Calculated properties

Compound & Theory & Remark & Result \\
\hline
erbium(10$\bar{1}$1) on top of KHgF$_3$(110) & r²SCAN+rVV10 & - & shortest distance across 2.07 Å; interface dipole -1.84 eV \\
single-layer hafnium disulfide on an aluminum(110) electrode & r²SCAN+rVV10 & - & unrelaxed work of separation 0.737 J/m²; spacing 2.392 Å; work function of the contact 4.123 eV; change of vacuum level on adding the sheet 0.919 eV \\
KAgO(110) on top of platinum disulfide (0001) & r²SCAN+rVV10 & - & work of separation 0.37 J/m²; shortest distance across 3.14 Å; interface dipole -1.68 eV \\
a-SiO$_2$/largely crystalline HfO$_2$ with a layer of (C,Gd)O$_x$, C:Gd = 50:50 & r²SCAN with HSE06's opening & a learned potential made the glass; 4f levels left out & calculated slab gap 5.009 eV \\
Cmc21 Ge2ON2(010) on Fm-3m PbSe(100) & r²SCAN+rVV10 & - & work of separation 0.89 J/m²; shortest distance across 2.28 Å; interface dipole 1.39 eV \\
silver aluminum selenide (101) on top of selenium(10$\bar{1}$0) & r²SCAN+rVV10 & - & work of separation 0.29 J/m²; shortest distance across 2.68 Å; interface dipole 0.48 eV \\
tungsten diboride (0001) deposited on platinum disulfide (0001) & r²SCAN+rVV10 with HSE06 band edges & this method failed a lab check: a barrier's change between two metals on one substrate & electron barrier 0.69 eV; hole barrier 0.50 eV \\
hafnium(10$\bar{1}$1) on top of cubic strontium zirconate (110) & r²SCAN+rVV10 & - & shortest distance across 2.05 Å; interface dipole 1.41 eV \\